Calculations on AsClFe in Pmn21, #31 with PBE yield a mean electron mass of 0.87 m_e.

Calculations on double perovskite Ca2O6SiTi (+4.5% (001) biaxial strain) with r2SCAN yield a mean electron mass of 1.24 m_e.

Calculations on H4NaRb3 in Pmmm, #47 (+1% [010] uniaxial strain, lateral dimensions fixed) with LDA yield a mean electron mass of 0.44 m_e.

Calculations on HfLaNaO6Pb in F-43m, #216 with LAK (remark: doubtful) yield a mean electron mass of 0.75 m_e.